Calculated properties

Compound	System	Theory	Remark	Result
SiO2 on Si(110)	Si atom (bonded to 1 F at 1.59 Å, 2 O at 1.60 to 1.61 Å and 1 Si at 2.32 Å; bonded to the added F; 1.3 Å into the amorphous SiO2 from the interface) at a Si dangling bond (backed by two O and one Si) with added F (charge 0; 1.7 Å into the amorphous SiO2 from the interface) in a stack	PBEsol ΔSCF on HSE06 geometries	atoms' shifts narrowly missed their lab check; one small model of the interface; the frozen core made Si's shifts 12% too large in test molecules	defect-induced shift in the Si 2p binding energy of the same atom 0.77 eV; Si 2p initial-state shift referenced to the same atom without the defect 0.58 eV; final-state component of the Si 2p CLS vs. the same atom in the defect-free cell 0.19 eV
SiO2 on 4H-SiC(1-100)	Si atom (bonded to 3 O at 1.66 to 1.71 Å and 1 Si at 2.48 Å; 1.3 Å from the defect's centre; 5.4 Å into the amorphous SiO2 from the interface) at an O vacancy (charge 0; 5.4 Å into the amorphous SiO2 from the interface) in a stack	HSE06 ΔSCF	atoms' shifts narrowly missed their lab check; one small model of the interface; the frozen core made Si's shifts 12% too large in test molecules; includes this model's interface dipole	Si 2p core-level shift relative to the mean binding energy inside defect-free 4H-SiC 2.48 eV
SiO$_2$ on Si$_{0.75}$Ge$_{0.25}$(001) biaxially strained to the Si lattice constant	Si atom (bonded to 3 O at 1.63 to 1.65 Å and 1 Si at 2.52 Å; 1.3 Å from the defect's centre; 4.7 Å into the amorphous SiO2 from the interface) at an O vacancy (charge 0; 5.6 Å into the amorphous SiO2 from the interface) in a stack	HSE06 ΔSCF	atoms' shifts narrowly missed their lab check; one small model of the interface; the alloy is an ordered stand-in; the frozen core made Si's shifts 12% too large in test molecules	defect-induced shift in the Si 2p binding energy of the same atom -0.59 eV
a-HfO$_2$-coated a-SiO$_2$	Si atom (bonded to 4 O at 1.59 to 1.70 Å; 2.7 Å from the defect's centre; 1.6 Å into the amorphous SiO2 from the interface) at an O vacancy with added 2 H (charge +4; 0.3 Å into the amorphous HfO2 from the interface) in a stack	r2SCAN ΔSCF on HSE06 geometries	atoms' shifts narrowly missed their lab check; one small model of the interface; includes a wider rearrangement of the stack; an unsure alignment; the passivant doesn't stay bonded at the defect; the frozen core made Si's shifts 12% too large in test molecules	defect-induced shift in the Si 2p binding energy of the same atom 2.27 eV